First-principles data

crystal & symmetry & system & theory & result \\
\hline
ScIn$_{3}$GaN$_{5}$(11-20) slab & R3m & film thickness 6.9 Å & HISS & theoretical smallest direct gap 2.380 eV \\
SrMgZn$_{2}$Ge$_{2}$(11-20) slab & P-3m1 & film thickness 8.6 Å & HSE12s & theoretical smallest direct gap 0.500 eV \\
LiBaInCl$_{6}$ & P312 & - & hybrid DFT (HSE06) & theoretical smallest direct gap 5.245 eV \\
Cd4HgSSe4 & Imm2 & - & HISS & theoretical smallest direct gap 1.559 eV; hole mass (harmonic mean over directions) 0.323 m_e \\
In$_{2}$TeSe & Cm & free-standing 2D crystal, 1 ML & HSE06+D3 & theoretical smallest direct gap 2.495 eV; hole mass (harmonic mean over directions) 0.711 m_e \\
Sr$_{2}$AlGeP(010) slab & P2$_{1}$/m & film thickness 8.5 Å & HISS & theoretical smallest direct gap 0.746 eV \\
Cs$_{5}$H$_{4}$Br(010) slab & C2/m & film thickness 9.1 Å & hybrid DFT (HSE06) & theoretical smallest direct gap 3.144 eV \\
SrCuP(11-20) slab & P-6m2 & film thickness 6.1 Å & HISS+SOC & theoretical smallest direct gap 1.073 eV \\
layered perovskite NaLaTiO$_{4}$ & - & - & mBEEF & theoretical smallest direct gap 3.125 eV \\
BaScAuS3 & Cmcm & (110) surface, 11.3 Å film & hybrid DFT (HSE06) & theoretical smallest direct gap 2.491 eV \\
Zn2ZrF8 & C2/m & - & hybrid DFT (HSE06) & theoretical smallest direct gap 7.374 eV \\
Tl$_{2}$PdClBr$_{3}$(010) slab & Amm2 & film thickness 20.2 Å & hybrid DFT (HSE06) & theoretical smallest direct gap 2.167 eV \\
In$_{4}$GaAs$_{2}$Sb$_{3}$(100) slab & Imm2 & film thickness 8.9 Å & mTASK & theoretical smallest direct gap 1.316 eV \\
FeSbSe(100) slab & P2$_{1}$/c & film thickness 11.3 Å & hybrid DFT (HSE06) & theoretical smallest direct gap 1.040 eV \\
PdTl$_{2}$Br$_{2}$Cl$_{4}$(101) slab & I4/mmm & film thickness 11.3 Å & r2SCAN+rVV10 & theoretical smallest direct gap 1.303 eV \\
La3AuS6 & P-1 & (110) surface, 14.2 Å film & HISS+SOC & theoretical smallest direct gap 1.982 eV \\